Simulation summary

When a substitutional Pt impurity at the Zr site in m-ZrO2 (q = +1, S = 1/2, approximately C1 symmetry) is calculated with r2SCAN on HSE06 geometries, the spin population summed over all O atoms is 0.69 electrons, the spin population summed over all Pt atoms is 0.33 electrons and the spin population summed over all Zr atoms is -0.01 electrons.